Calculated properties

Calculations on 2H-tantalum(IV) telluride with r2SCAN+D3(BJ) yield an energy of formation of -0.4 eV/atom.